Calculated properties

1. Sr8O7(O2) (C2/c), (20-3) surface: r²SCAN surface energy 0.9 J/m²